When vacancy-trapped bromine in iridium (Ir) (space group Fm-3m) is calculated with r²SCAN (remark: not checked against measurements; the small cell strains the interstitial, raising its energy), the log10 of the vacancies per host atom needed to trap half of the Br (100 °C) is -107.7, the log10 of the vacancies per host atom needed to trap half of the Br (400 °C) is -60.6 and the log10 of the vacancies per host atom needed to trap half of the Br (800 °C) is -38.8.
We ran r²SCAN on Br bound to the Ti vacancy in titanium disilicide (TiSi2) (space group Fddd) (remark: not checked against measurements) and found that its log10 of the vacancies per host atom needed to trap half of the Br (100 °C) is -34.8, its log10 of the vacancies per host atom needed to trap half of the Br (400 °C) is -19.7 and its log10 of the vacancies per host atom needed to trap half of the Br (800 °C) is -12.6.
We ran r²SCAN on vacancy-trapped bromine in rhodium (Rh) (space group Fm-3m) (remark: not checked against measurements; the small cell strains the interstitial, raising its energy) and found that its log10 of the vacancies per host atom needed to trap half of the Br (100 °C) is -82.5, its log10 of the vacancies per host atom needed to trap half of the Br (400 °C) is -46.5 and its log10 of the vacancies per host atom needed to trap half of the Br (800 °C) is -29.9.
We ran PBEsol on rescaled r2SCAN geometries on vacancy-trapped bromine in ruthenium (Ru) (space group P63/mmc) (remark: not checked against measurements; the small cell strains the interstitial, raising its energy) and found that its log10 of the vacancies per host atom needed to trap half of the Br (100 °C) is -120.5, its log10 of the vacancies per host atom needed to trap half of the Br (400 °C) is -67.5 and its log10 of the vacancies per host atom needed to trap half of the Br (800 °C) is -43.0.